Simulation summary

| Crystal | Symmetry | Case | Functional | Remark | Result |
|---|---|---|---|---|---|
| BaCaSbH | P6$_3$mc, #186 | - | LAK | - | formation enthalpy -0.91 eV/atom |
| CuAl$_8$ | I4/mmm, #139 | +1% biaxial strain in the (001) plane | HSE06 | - | average DOS within approximately ±0.2 eV of the Fermi level 0.293 states/eV per atom; strain energy per atom 2.102 meV/atom; mean in-plane stress σ$_∥$ (positive = tensile) 2.098 GPa |
| Cd$_4$S$_3$Se | Pm, #6 | +1.5% shear strain between [100] and [001] | HSE06 | - | electron effective mass m* 0.15 mₑ |
| Sc$_2$SnN$_3$ | P$\bar{3}$m1, #164 | - | RPA@r²SCAN | - | formation enthalpy -1.12 eV/atom |
| Au$_2$ZnSiSe$_4$ | Pmn2$_1$, #31 | -2% uniaxial strain along [001] | PBEsol | - | strain energy per atom 1.595 meV/atom; uniaxial stress (+ tensile, − compressive) -1.086 GPa |
| TiTaRh$_5$Pt | Pmm2, #25 | on the lattice of TiTaCo5Pt | PBEsol | - | average DOS within approximately ±0.2 eV of the Fermi level 0.413 states/eV per atom; Voigt–Reuss–Hill shear modulus 272.3 GPa; isotropic Young's modulus in the Voigt–Reuss–Hill (VRH) scheme 707.2 GPa; Poisson's ratio from the Hill-averaged bulk and shear moduli 0.299; longitudinal sound velocity v$_l$ (polycrystalline) 7.619 km/s; polycrystalline transverse sound velocity 4.081 km/s |
| Nb5Ag | Cmmm | +0.8% uniaxial strain along [001] | r²SCAN | - | average DOS within approximately ±0.2 eV of the Fermi level 0.909 states/eV per atom; strain energy per atom 0.569 meV/atom; uniaxial stress (+ tensile, − compressive) 1.196 GPa |
| Hf$_2$OsIn | P4/mmm, #123 | - | LDA | doubtful | average DOS within approximately ±0.2 eV of the Fermi level 0.637 states/eV per atom; average Fermi velocity 3.121 10⁵ m/s |
| Sr$_2$GeO$_4$ | I4/mmm, #139 | - | PBEsol | - | formation enthalpy -2.57 eV/atom |
| BaOsF$_6$ | R$\bar{3}$m, #166 | - | PBEsol | - | computed E$_{gap}$ 0.00 eV |
| WPt$_5$ | P4/mmm, #123 | at 16 GPa | PBEsol | - | average DOS within approximately ±0.2 eV of the Fermi level 1.110 states/eV per atom |
| InGa$_5$P$_2$As$_4$ | P3m1, #156 | - | MACE-MPA-0 (machine-learned potential) | - | atomic volume 23.7 Å³ per atom |
| Ba$_2$VInAl$_2$S$_8$ | P$\bar{4}$2m, #111 | - | PBEsol | - | magnetization M 0.14 μ_B/atom |
| Sr$_2$CdGeN | P2$_1$/m, #11 | on the lattice of Sr2ZnGeN | vdW-DF2 | - | average DOS within approximately ±0.2 eV of the Fermi level 0.420 states/eV per atom |
| Ni$_2$B$_3$ | P6$_3$/mmc, #194 | - | MACE-MPA-0 (machine-learned potential) | doubtful: it relaxed to a cell whose proportions differ from the given one's by over 8% | bulk modulus B 170 GPa |
| TiCo4Al3 | P4/mmm | - | PET-OMat-S (machine-learned potential) | without LO-TO splitting | top zone-centre optical mode 390 cm-1 |